DFT results

| formula | space group | case | method | mean density of states in a window of roughly ±0.4 eV centred on E$_F$ [states/eV per atom] | spin polarisation in the vicinity of the Fermi level [%] | total spin moment m$_s$ of the cell [Bohr magnetons] | largest atomic spin magnetic moment [Bohr magnetons] |
|---|---|---|---|---|---|---|---|
| MgCo6Zn6 | Immm | neutral Co vacancy (site 1 of 2), 26-atom cell | r2SCAN meta-GGA | 0.506 | -31.75 | 16.08 | 1.803 |